Simulation summary

When an O vacancy near the interface of amorphous HfO2 on amorphous SiO2 (model 2) (0.3 Å into the amorphous HfO2 from interface 1) is calculated with r2SCAN (remark: one site in one model; shallow levels aren't counted; a lower structure may be missing), the stable defect charge at E$_F$ − E$_V$ = 0, with E$_V$ that of a-HfO$_2$ is 2 e and the equilibrium defect charge in the n-type limit, E$_F$ = E$_C$ of amorphous HfO$_2$ is 0.00 e.
We ran HISS on near-interface oxygen vacancy in a-HfO$_2$/a-Al$_2$O$_3$ (site with 2 Al and 1 Hf neighbors in amorphous Al$_2$O$_3$, 0.9 Å away from interface 1) (remark: one site in one model; shallow levels aren't counted; a lower structure may be missing) and found that its stable defect charge at E$_F$ − E$_V$ = 0, with E$_V$ that of a-HfO$_2$ is 2 e and its equilibrium defect charge in the n-type limit, E$_F$ = E$_C$ of amorphous HfO$_2$ is 0.00 e.